Simulation summary

With GGA-PBE, we obtain for cubic Na3PSe4 (space group I-43m) a mass per unit volume of 3.43 g/cm^3, an E_compound − E_competing phases of -12 meV/atom and a crystal binding energy relative to isolated atoms of 2.91 eV per atom.